Computed values

- (111) face of bare rhodium, ordered monolayer of the sulfonic acid C6H6O3S (R-SO3H → RSO3* + ½ H2, R = phenyl), coverage 4.02 molecules nm⁻², 2 per surface cell: optB88-vdW on rev-vdW-DF2 geometries (remark: this kind of calculation missed its lab check; such changes were mostly too negative; noisy by about 0.05 eV) work function shift relative to the uncoated surface -2.61 eV